{"compound": "SiO2 on (11-20) 4H-SiC", "system": "Si atom (bonded to 3 O at 1.58 to 1.68 Å and 1 Si at 2.33 Å; 1.4 Å from the defect's centre; 1.6 Å into the amorphous SiO2 from the interface) at an O vacancy (charge 0; 2.0 Å into the amorphous SiO2 from the interface) in a stack", "method": "HSE06 hybrid DFT", "remark": "one small model of the interface", "ground-state IAO charge of Si [e]": 1.42}
{"compound": "SiO2/Si(001) interface", "system": "Si atom (bonded to 1 F at 1.59 Å, 1 O at 1.64 Å and 2 Si at 2.33 to 2.37 Å; bonded to the added F; 0.8 Å into the Si from the interface) at a regular Si-Si bond with added 2 F (charge 0; 1.1 Å into the amorphous SiO2 from the interface) in a stack", "method": "HSE06 hybrid DFT", "remark": "one small model of the interface; atoms move off their sites", "ground-state IAO charge of Si [e]": 1.12}